DFT (LDA) run on Ca1 Cu3 Ge2 O12 Si2 (No. 12) finished: net spin moment = 0.15 μ_B/atom
r²SCAN+rVV10 run on SrCoAsO6 (P312), (11-20) surface, 7.3 Å film finished: net spin moment = 0.22 μ_B/atom
vdW-DF-cx run on Heusler MnFe2Al, (110) surface plane, 6.0 Å slab (remark: not the ground state) finished: net spin moment = 1.02 μ_B/atom
DFT (r2SCAN) run on Ta2MnRu (P4/mmm) finished: net spin moment = 0.00 μ_B/atom
DFT (LDA) run on Co5 Si1 (No. 123), (101) surface plane, 5.0 Å slab finished: net spin moment = 1.07 μ_B/atom
r²SCAN+rVV10 run on Mn4Co3Ni (P4/mmm), (110) surface, 8.0 Å film finished: net spin moment = 2.51 μ_B/atom
DFT (PBEsol) run on beta-uranium sesquinitride, (0001) surface plane, 5.7 Å slab finished: net spin moment = 0.60 μ_B/atom
DFT (PBEsol) run on Fe1 Si1 Ti1 (No. 62), (010) surface plane, 9.7 Å slab finished: net spin moment = 0.16 μ_B/atom